Calculated properties

With optPBE-vdW, we obtain for a neutral vacant Fe site (site 2 of 4) in Fe7Ni intermetallic [R-3m] (32-atom cell, Fe-rich) (remark: doubtful: it includes the strain energy of another functional's geometry) a formation energy of 1.51 eV.